DFT results

* tetragonal ordered AlSb0.5As0.5 (I-42d), (110) slab: r2SCAN+rVV10 ionization energy 5.35 eV
* trigonal Zn(OH)2·H2O (P31c), (10-12) slab: r2SCAN meta-GGA (remark: perhaps lowered by a distortion) surface energy 0.38 J/m²
* cubic Sc3SiO (Pm-3m): r2SCAN meta-GGA volume 15.9 Å³ per atom
* B1 cerium monosulfide: r2SCAN meta-GGA largest atomic moment 1.03 μB, magnetisation 0.00 T, size of the spin polarisation at Fermi level 0.00 %, lead of parallel spins over the best other order -13 meV per magnetic atom; vs expt.: ordered moment = 0.57 μB (cubic, for Ce, 4.2 K)
* monoclinic magnesium niobium oxide Mg2Nb2O7 (C2/c): HSE06 hybrid DFT magnetic moment 0.00 μB per atom
* monoclinic platinum telluride Pt2Te13 (P21/m): r2SCAN+rVV10 magnetic moment 0.00 μB per atom
* hexagonal Pd-Be compound PdBe2 (P-62m): r2SCAN meta-GGA formation energy -0.22 eV per atom
* orthorhombic strontium selenide SrSe3 (Pca21): HSE06 hybrid DFT theoretical least direct gap 1.41 eV